First-principles data

PBEsol predicts that orthorhombic KNbO$_3$ (remark: doubtful) has a hole eff. mass (directional harmonic avg.) of 1.587 m₀.